Simulation summary

Calculations on RhSbS (P213) with HSE06+D3 yield a calculated direct band gap of 1.87 eV, a density ρ of 8.10 g/cc and an energy above the lowest-energy combination of other phases of -158 meV atom⁻¹. Experiment gives it a density of 7.79 g/cm³ (pyrite type, 298 K, ordered, X-ray density).
With phonons alone in r²SCAN, at 300 K, we obtain for tetragonal CaCoRhSi2 (I-4m2) (spin-orbit: if heavy) a ρph(300 K) from r2SCAN with any SOC correction of 11.44 μΩ cm and an electron MFP at 300 K (r²SCAN, incl. SOC correction if any) of 14.9 nm.
Calculations on Ga3S (R-3m) with r²SCAN+rVV10 yield a hyperbolic bandwidth of 0.00 eV, a CIELAB chroma C*ab of 1, a L* colour parameter of 86, a color coordinate a* of 1, a CIELAB yellow-blue coordinate b* of 0.0 and a lowest of the three principal plasma energies of 6.32 eV.
Calculations on orthorhombic CaFeOSe (Pnma) with r²SCAN yield a thermal-conductivity-weighted median phonon mean free path at 300 K from r2SCAN BTE calculations of 40.3 nm and a four-phonon contribution to the total scattering rate of heat-carrying phonons at 300 K (BTE, r2SCAN) of 9.9 %.